DFT results

r²SCAN+rVV10 predicts that orthorhombic Rb₂CoTe₂ (Ibam, No. 72) has a total magnetic moment per atom of 0.00 Bohr magnetons per atom. r²SCAN predicts that hexagonal BaRh₃In₂ (P6/mmm, No. 191) has a total magnetic moment per atom of 0.00 Bohr magnetons per atom. r²SCAN predicts that tetragonal Ni₅Be₃ (P4/mmm, No. 123) (remark: the magnetic order is undecided) has a total magnetic moment per atom of 0.13 Bohr magnetons per atom. r²SCAN+rVV10 gives triclinic magnesium aluminum hydride (P1, No. 1) a total magnetic moment per atom of 0.00 Bohr magnetons per atom. r²SCAN predicts that rhombohedral BeAl₃ZrN₅ (R3m, No. 160) has a total magnetic moment per atom of 0.00 Bohr magnetons per atom. r²SCAN predicts that hexagonal Ti₃Pd₃SiP₂ (P6̄2m, No. 189) has a total magnetic moment per atom of 0.00 Bohr magnetons per atom. r²SCAN+rVV10 predicts that orthorhombic KBa₂GdTe₄ (Fmm2, No. 42) has a total magnetic moment per atom of 0.00 Bohr magnetons per atom. r²SCAN predicts that Ca2ReTcO6 (P21/c) has a total magnetic moment per atom of 0.00 Bohr magnetons per atom.